DFT-PBE run on CdB2HfO6 [R-3], +2.4% biaxial strain in the (0001) plane finished: computed band gap = 3.78 eV
DFT-PBEsol run on indium lithium oxide InLiO [P4/mmm, No. 123], (001) plane strained biaxially by -2.25%, remaining dimensions unchanged finished: lowest Γ-point phonon frequency excluding acoustic modes (imaginary reported as negative) = 85.85 cm-1
DFT-PBEsol run on L12 NiAu3, pressurized to 6 GPa finished: atomic volume = 15.2 A^3/atom
SCAN run on tetragonal LaC2 [I4/mmm, No. 139] finished: average DOS within approximately ±0.2 eV of the Fermi level = 0.325 states/eV per atom, ⟨v_F⟩ = 7.634 10⁵ m/s